- Sr2MnO3S [P4/nmm]: DFT-r2SCAN mean Bader charge on strontium atoms 1.56 e, mean Bader charge on manganese atoms 1.84 e, mean Bader charge on oxygen atoms -1.27 e, mean Bader charge on sulfur atoms -1.16 e
- alpha-cadmium phosphide: DFT-r2SCAN mean Bader charge on cadmium atoms 0.64 e, mean Bader charge on phosphorus atoms -0.96 e
- NiPt2Cu5 [Pbam]: DFT-r2SCAN mean Bader charge on nickel atoms 0.23 e, mean Bader charge on platinum atoms -0.69 e, mean Bader charge on copper atoms 0.23 e
- KTl2WCl8 [P2/m]: r2SCAN+U+rVV10 mean Bader charge on potassium atoms 0.88 e, mean Bader charge on thallium atoms 0.77 e, mean Bader charge on tungsten atoms 2.32 e, mean Bader charge on chlorine atoms -0.59 e
- Yb3Ir4Ge13 [Pm-3n]: DFT-r2SCAN mean Bader charge on ytterbium atoms 1.48 e, mean Bader charge on iridium atoms -1.16 e, mean Bader charge on germanium atoms 0.02 e
- Au4 Sb2 Te3 [C2/m]: r2SCAN+rVV10 mean Bader charge on gold atoms -0.35 e, mean Bader charge on antimony atoms 0.59 e, mean Bader charge on tellurium atoms 0.08 e
- Br8 Na6 Sr1 [Fm-3m]: r2SCAN+rVV10 mean Bader charge on sodium atoms 0.88 e, mean Bader charge on strontium atoms 1.55 e, mean Bader charge on bromine atoms -0.85 e
- Br2 Pd1 Te1 [P-1]: r2SCAN+rVV10 mean Bader charge on palladium atoms 0.08 e, mean Bader charge on tellurium atoms 0.64 e, mean Bader charge on bromine atoms -0.36 e
- Na3Ca2PaTe6 [C2/m]: r2SCAN+rVV10 mean Bader charge on sodium atoms 0.85 e, mean Bader charge on calcium atoms 1.46 e, mean Bader charge on protactinium atoms 1.96 e, mean Bader charge on tellurium atoms -1.24 e
- Cu1 Eu1 S3 Tm1 [Cmcm]: DFT-r2SCAN mean Bader charge on europium atoms 1.52 e, mean Bader charge on thulium atoms 1.94 e, mean Bader charge on copper atoms 0.39 e, mean Bader charge on sulfur atoms -1.28 e
- sodium hexatitanate [C2/m]: DFT-r2SCAN mean Bader charge on sodium atoms 0.91 e, mean Bader charge on titanium atoms 2.33 e, mean Bader charge on oxygen atoms -1.21 e
- La1 Ni1 Os1 [Imma]: DFT-r2SCAN mean Bader charge on lanthanum atoms 1.29 e, mean Bader charge on nickel atoms -0.38 e, mean Bader charge on osmium atoms -0.90 e
- α-tin(II) sulfide: r2SCAN+rVV10 mean Bader charge on tin atoms 1.02 e, mean Bader charge on sulfur atoms -1.02 e
- RbU(SO4)2 [P63/mmc]: r2SCAN+U mean Bader charge on rubidium atoms 0.92 e, mean Bader charge on uranium atoms 2.36 e, mean Bader charge on sulfur atoms 4.07 e, mean Bader charge on oxygen atoms -1.43 e
- Fe6 Hf1 Sn6 [P6/mmm]: DFT-r2SCAN mean Bader charge on hafnium atoms 1.33 e, mean Bader charge on iron atoms 0.03 e, mean Bader charge on tin atoms -0.25 e
- BaPuO2N [P4/mmm]: DFT-r2SCAN mean Bader charge on barium atoms 1.56 e, mean Bader charge on plutonium atoms 2.32 e, mean Bader charge on oxygen atoms -1.28 e, mean Bader charge on nitrogen atoms -1.33 e
- Y2Mo4Cu3C3 [C2/c]: DFT-r2SCAN mean Bader charge on yttrium atoms 1.69 e, mean Bader charge on molybdenum atoms 0.83 e, mean Bader charge on copper atoms -0.66 e, mean Bader charge on carbon atoms -1.57 e
- Pt3As2 [C2/c]: DFT-r2SCAN mean Bader charge on platinum atoms -0.27 e, mean Bader charge on arsenic atoms 0.40 e
- Cu1 Ni1 Rh2 [P4mm]: DFT-r2SCAN mean Bader charge on nickel atoms 0.08 e, mean Bader charge on rhodium atoms -0.09 e, mean Bader charge on copper atoms 0.09 e
- nickel chromite [I41/amd]: r2SCAN+U mean Bader charge on nickel atoms 1.33 e, mean Bader charge on chromium atoms 1.85 e, mean Bader charge on oxygen atoms -1.26 e
- As1 Au1 K1 Rb1 [Ama2]: r2SCAN+rVV10 mean Bader charge on rubidium atoms 0.73 e, mean Bader charge on potassium atoms 0.76 e, mean Bader charge on gold atoms -0.55 e, mean Bader charge on arsenic atoms -0.94 e
- Nb1 Zr1 [Pmmn]: DFT-r2SCAN mean Bader charge on zirconium atoms 0.46 e, mean Bader charge on niobium atoms -0.46 e
- Ga3 Pd2 Y1 [Cmcm]: DFT-r2SCAN mean Bader charge on yttrium atoms 1.71 e, mean Bader charge on palladium atoms -0.85 e, mean Bader charge on gallium atoms 0.00 e
- Ba2 Ce1 Co2 O6 [C2/m]: r2SCAN+U mean Bader charge on barium atoms 1.57 e, mean Bader charge on cerium atoms 2.36 e, mean Bader charge on cobalt atoms 1.16 e, mean Bader charge on oxygen atoms -1.30 e
- Cu1 Ir6 Rh5 [Immm]: DFT-r2SCAN mean Bader charge on rhodium atoms 0.11 e, mean Bader charge on iridium atoms -0.15 e, mean Bader charge on copper atoms 0.36 e
- Ru1 Ta3 Ti2 [P63/mmc]: DFT-r2SCAN mean Bader charge on titanium atoms 1.23 e, mean Bader charge on tantalum atoms -0.17 e, mean Bader charge on ruthenium atoms -1.96 e
- Cr1 Cu1 S4 Zr1 [P2/m]: DFT-r2SCAN mean Bader charge on copper atoms 0.65 e, mean Bader charge on chromium atoms 1.38 e, mean Bader charge on zirconium atoms 2.14 e, mean Bader charge on sulfur atoms -1.04 e
- Ca2LaMg2In2 [R-3m]: DFT-r2SCAN mean Bader charge on calcium atoms 1.22 e, mean Bader charge on lanthanum atoms 1.19 e, mean Bader charge on magnesium atoms 1.14 e, mean Bader charge on indium atoms -2.96 e
- Mo2 Pt9 Zn1 [P4/mmm]: DFT-r2SCAN mean Bader charge on molybdenum atoms 1.26 e, mean Bader charge on platinum atoms -0.36 e, mean Bader charge on zinc atoms 0.75 e
- Au4 Sc3 [I4/mmm]: DFT-r2SCAN mean Bader charge on scandium atoms 1.51 e, mean Bader charge on gold atoms -1.13 e
- Ca4 Mn2 O7 [Cmce]: r2SCAN+U mean Bader charge on calcium atoms 1.57 e, mean Bader charge on manganese atoms 1.71 e, mean Bader charge on oxygen atoms -1.38 e
- Ba2 Cu1 F14 Mn2 [C2/c]: r2SCAN+U mean Bader charge on barium atoms 1.78 e, mean Bader charge on copper atoms 1.45 e, mean Bader charge on manganese atoms 2.26 e, mean Bader charge on fluorine atoms -0.68 e